DFT results

We ran transition-state theory on r2SCAN+rVV10 (no better than guessing on published processes) on the initial uptake of bis(tert-butylimido)bis(dimethylamido)molybdenum after the inhibitor pyridine (100 Pa; a full layer wherever it stays) on bare TiN(100) versus amorphous SiO₂ with 4.1 OH per nm² (precursor pressure at the surface 10 Pa) (remark: this method missed its lab check on sticking probabilities; first steps on ideal surfaces, not a film's selectivity; one patch of a glass that a learned potential made; the slab has a lower form; this approach missed its lab check on selectivity; uptake on SiO2 may be too high; uptake on TiN(100) may be too low) and found that its log10 of the uptake rate ratio, TiN(100) versus SiO₂, 150 °C is -51.0, its log10 of the uptake rate ratio, TiN(100) versus SiO₂, 250 °C is -43.4 and its log10 of the uptake rate ratio, TiN(100) versus SiO₂, 350 °C is -38.2.